Simulation summary

Formula & Case & Theory & Remark & Standard Gibbs free energy change at 25 °C [kJ/mol] \\
\hline
aqueous conversion of [Sn(OH)4(H2O)2] (distorted octahedral, singlet) to [Sn(OH)4] (tetrahedral, singlet) & water in the balanced reaction taken as liquid & ωB97M-V/SMD//B3LYP-D4 with no outer waters & not checked against measurements & 16.1 \\